{"formula": "hydroxylated (101) surface of α-cristobalite SiO₂, 4.9 OH nm⁻², all single silanols", "case": "reaction O-Ni(acac)* + N2H4 → O-Ni(NHNH2)* + Hacac (co-reactant's ligand exchange; following O-H* + Ni(acac)2 → O-Ni(acac)* + Hacac; the grafted Ni is bonded to one O and one OH of the surface), 1.63 nm² slab cell", "xc": "RPBE//r2SCAN+rVV10", "remark": "not checked against measurements", "pre-reaction adsorption energy, negative when bound [eV]": -0.93, "ΔE_rxn from the separated reactants to the separated products [eV]": 0.18, "ΔE_rxn from the separated reactants to the separated products, at the most favourable site found [eV]": 0.23, "pre-desorption reaction energy, from separated reactants to adsorbed products [eV]": 0.07, "ΔE_des of the gaseous product [eV]": 0.11}